Calculated properties

- shorted FeCAP made of (001)-oriented Pca21 Hf0.5Zr0.5O2 and Mo(110) electrodes, 8 cation planes thick, ordered alloy, bcc Mo strained to fit the film, abrupt single-domain model, polarization counted from cubic fluorite, with 1 O added for each outermost cation at its top interface, polarized toward the top interface, at the interface that the polarization points toward: r2SCAN+rVV10 (remark: not checked against measurements) 2D density of O(film)···Mo(electrode) close contacts 31.6 per nm², minimum O(film)–Mo(electrode) interatomic distance d_min 2.04 Å, mean contact distance between the film's oxygen and the electrode's molybdenum atoms 2.21 Å, 2D density of Hf(film)···Mo(electrode) close contacts 15.1 per nm², minimum Hf(film)–Mo(electrode) interatomic distance d_min 2.96 Å, mean contact distance between the film's hafnium and the electrode's molybdenum atoms 3.43 Å